Ca5Au2Sb (I4/mcm) was studied in DFT-r2SCAN, where its mean Bader effective charge QB of Ca equals 1.30 e, its mean Bader effective charge QB of Au equals -2.07 e and its mean Bader effective charge QB of Sb equals -2.36 e.
the Ta-Ni-Ag compound TaNi4Ag (F-43m) was studied in DFT-r2SCAN, where its mean Bader effective charge QB of Ta equals 1.45 e, its mean Bader effective charge QB of Ni equals -0.30 e and its mean Bader effective charge QB of Ag equals -0.24 e.
the Ca-Ni-Al compound Ca3Ni3Al (Cmcm) was studied in DFT-r2SCAN, where its mean Bader effective charge QB of Ca equals 1.27 e, its mean Bader effective charge QB of Ni equals -1.52 e and its mean Bader effective charge QB of Al equals 0.75 e.
Within DFT-r2SCAN, Sr2Pd5Cu2Bi (P4/mbm) is found to have a mean Bader effective charge QB of Sr of 1.36 e, a mean Bader effective charge QB of Pd of -0.54 e, a mean Bader effective charge QB of Cu of -0.03 e and a mean Bader effective charge QB of Bi of 0.06 e.
Within DFT-r2SCAN, Ba2PdIn4Ga3 (P-4m2) is found to have a mean Bader effective charge QB of Ba of 1.25 e, a mean Bader effective charge QB of Pd of -0.80 e, a mean Bader effective charge QB of In of -0.09 e and a mean Bader effective charge QB of Ga of -0.45 e.
Within DFT-r2SCAN, ytterbium germanide (Yb2Ge) (Pnma) is found to have a mean Bader effective charge QB of Yb of 1.15 e and a mean Bader effective charge QB of Ge of -2.30 e.
Within DFT-r2SCAN, scandium nickel germanide (ScNi6Ge6) (P6/mmm) is found to have a mean Bader effective charge QB of Sc of 1.53 e, a mean Bader effective charge QB of Ni of -0.17 e and a mean Bader effective charge QB of Ge of -0.09 e.
the Mg-Ag-In compound Mg3Ag3In2 (Pmmn) was studied in DFT-r2SCAN, where its mean Bader effective charge QB of Mg equals 1.49 e, its mean Bader effective charge QB of Ag equals -1.08 e and its mean Bader effective charge QB of In equals -0.63 e.
the V-Au compound V2Au (C2/m) was studied in DFT-r2SCAN, where its mean Bader effective charge QB of V equals 0.53 e and its mean Bader effective charge QB of Au equals -1.06 e.
barium cerium zinc phosphide (BaCe2ZnP4) (Cmcm) was studied in r2SCAN+rVV10, where its mean Bader effective charge QB of Ba equals 1.39 e, its mean Bader effective charge QB of Ce equals 1.71 e, its mean Bader effective charge QB of Zn equals 0.52 e and its mean Bader effective charge QB of P equals -1.33 e.
rubidium cerium scandium selenide (Rb2CeSc2Se6) (C2/m) was studied in r2SCAN+rVV10, where its mean Bader effective charge QB of Rb equals 0.81 e, its mean Bader effective charge QB of Ce equals 1.85 e, its mean Bader effective charge QB of Sc equals 1.82 e and its mean Bader effective charge QB of Se equals -1.18 e.
the Ti-V-Pd compound Ti2V2Pd (I4/mmm) was studied in DFT-r2SCAN, where its mean Bader effective charge QB of Ti equals 0.98 e, its mean Bader effective charge QB of V equals -0.25 e and its mean Bader effective charge QB of Pd equals -1.47 e.
tungsten nickel phosphide (W2NiP3) (C2/m) was studied in DFT-r2SCAN, where its mean Bader effective charge QB of W equals 1.02 e, its mean Bader effective charge QB of Ni equals 0.18 e and its mean Bader effective charge QB of P equals -0.74 e.
Within DFT-r2SCAN, the Sr-Cu-Ga compound SrCu5Ga7 (Imm2) is found to have a mean Bader effective charge QB of Sr of 1.26 e, a mean Bader effective charge QB of Cu of -0.21 e and a mean Bader effective charge QB of Ga of -0.03 e.
Ru2OF5 (P3121) was studied in DFT-r2SCAN, where its mean Bader effective charge QB of Ru equals 1.93 e, its mean Bader effective charge QB of O equals -0.72 e and its mean Bader effective charge QB of F equals -0.63 e.
the Ba-Pt-Zn compound Ba2Pt2Zn (Fdd2) was studied in DFT-r2SCAN, where its mean Bader effective charge QB of Ba equals 1.19 e, its mean Bader effective charge QB of Pt equals -1.20 e and its mean Bader effective charge QB of Zn equals 0.03 e.
titanium palladium aluminum antimonide (Ti2Pd2AlSb) (I-42d) was studied in DFT-r2SCAN, where its mean Bader effective charge QB of Ti equals 1.46 e, its mean Bader effective charge QB of Pd equals -2.06 e, its mean Bader effective charge QB of Al equals 1.48 e and its mean Bader effective charge QB of Sb equals -0.29 e.
C12H34Cl2N4O2P2Pt (P-1) was studied in r2SCAN+rVV10, where its mean Bader effective charge QB of N equals -1.30 e, its mean Bader effective charge QB of H equals 0.17 e, its mean Bader effective charge QB of Pt equals 0.13 e, its mean Bader effective charge QB of C equals -0.07 e, its mean Bader effective charge QB of P equals 2.00 e and its mean Bader effective charge QB of O equals -1.25 e.
Within DFT-r2SCAN, the Sc-Hf-Cu compound ScHfCu4 (F-43m) is found to have a mean Bader effective charge QB of Sc of 1.52 e, a mean Bader effective charge QB of Hf of 1.32 e and a mean Bader effective charge QB of Cu of -0.71 e.
Ca3Al2(SO4)(OH)2F8·2H2O (C2/c) was studied in DFT-r2SCAN, where its mean Bader effective charge QB of Ca equals 1.70 e, its mean Bader effective charge QB of Al equals 2.63 e, its mean Bader effective charge QB of H equals 0.64 e, its mean Bader effective charge QB of S equals 4.07 e, its mean Bader effective charge QB of O equals -1.41 e and its mean Bader effective charge QB of F equals -0.87 e.
Within DFT-r2SCAN, Ti6Ga2Al (P-62m) is found to have a mean Bader effective charge QB of Ti of 0.85 e, a mean Bader effective charge QB of Ga of -1.68 e and a mean Bader effective charge QB of Al of -1.73 e.
rubidium silver zirconium telluride (RbAgZrTe3) (P21/m) was studied in r2SCAN+rVV10, where its mean Bader effective charge QB of Rb equals 0.79 e, its mean Bader effective charge QB of Ag equals 0.04 e, its mean Bader effective charge QB of Zr equals 1.82 e and its mean Bader effective charge QB of Te equals -0.88 e.
Within r2SCAN+U, beta-LiVO(PO4) is found to have a mean Bader effective charge QB of Li of 0.91 e, a mean Bader effective charge QB of V of 2.23 e, a mean Bader effective charge QB of P of 3.90 e and a mean Bader effective charge QB of O of -1.41 e.
vanadium molybdenum aluminum carbide (V2Mo4Al3C3) (C2/c) was studied in DFT-r2SCAN, where its mean Bader effective charge QB of V equals 1.08 e, its mean Bader effective charge QB of Mo equals 0.34 e, its mean Bader effective charge QB of Al equals 0.37 e and its mean Bader effective charge QB of C equals -1.54 e.
copper fluoride (Cu3F8) (P21/c) was studied in DFT-r2SCAN, where its mean Bader effective charge QB of Cu equals 1.65 e and its mean Bader effective charge QB of F equals -0.62 e.
Within DFT-r2SCAN, NASICON-type AgHf2(PO4)3 is found to have a mean Bader effective charge QB of Ag of 0.77 e, a mean Bader effective charge QB of Hf of 2.86 e, a mean Bader effective charge QB of P of 3.92 e and a mean Bader effective charge QB of O of -1.52 e.
silver rhenium chloride (AgReCl6) (R-3) was studied in DFT-r2SCAN, where its mean Bader effective charge QB of Ag equals 0.73 e, its mean Bader effective charge QB of Re equals 1.95 e and its mean Bader effective charge QB of Cl equals -0.45 e.
magnesium rhodium germanide (MgRh2Ge2) (I4/mmm) was studied in DFT-r2SCAN, where its mean Bader effective charge QB of Mg equals 1.64 e, its mean Bader effective charge QB of Rh equals -0.74 e and its mean Bader effective charge QB of Ge equals -0.08 e.
Within DFT-r2SCAN, yttrium zirconium oxide (YZr4O9) (P1) is found to have a mean Bader effective charge QB of Y of 2.24 e, a mean Bader effective charge QB of Zr of 2.55 e and a mean Bader effective charge QB of O of -1.38 e.
Ti2Ir3Al2 (R-3m) was studied in DFT-r2SCAN, where its mean Bader effective charge QB of Ti equals 1.55 e, its mean Bader effective charge QB of Ir equals -2.43 e and its mean Bader effective charge QB of Al equals 2.10 e.
the Y-Mg-Au-Al compound Y2MgAu4Al3 (P-4m2) was studied in DFT-r2SCAN, where its mean Bader effective charge QB of Y equals 1.78 e, its mean Bader effective charge QB of Mg equals 1.55 e, its mean Bader effective charge QB of Au equals -2.48 e and its mean Bader effective charge QB of Al equals 1.60 e.
barium strontium iridium oxide (Ba2SrIrO6) (Fm-3m) was studied in DFT-r2SCAN, where its mean Bader effective charge QB of Ba equals 1.61 e, its mean Bader effective charge QB of Sr equals 1.57 e, its mean Bader effective charge QB of Ir equals 2.32 e and its mean Bader effective charge QB of O equals -1.18 e.